Computed values

1. reduced-density amorphous InGaZnO<sub>4</sub> (ρ = 4.75 g cm⁻³), Ga atom (neighbours O at 1.86, 1.87, 1.88 and 1.88 Å; nearest metal Ga at 2.68 Å; 2.51 Å from the defect) at an O vacancy (charge +2; the missing O was bonded to 2 Ga and 1 Zn; nearest metals Ga at 2.5 Å, Ga at 2.9 Å, Zn at 3.0 Å, Ga at 3.6 Å and In at 3.8 Å): r²SCAN (remark: such values missed their lab check; a learned potential made the glass) ⁷¹Ga C_Q 47.1 MHz, asymmetry parameter η of the electric field gradient tensor 0.11
2. amorphous In-Ga-Zn oxide (In:Ga:Zn = 2:1:2), Ga atom (bonded to 4 O; 2.31 Å from the defect) at an O vacancy holding two H (charge +2; as one H on metal and a hydroxyl; the missing O was bonded to 2 In, 1 Ga and 1 Zn; nearest metals Zn at 1.9 Å, In at 2.2 Å, Ga at 2.4 Å, In at 2.6 Å and Zn at 3.2 Å): HSE06 on r2SCAN geometries (remark: such values missed their lab check; a learned potential made the glass) ⁷¹Ga C_Q 9.5 MHz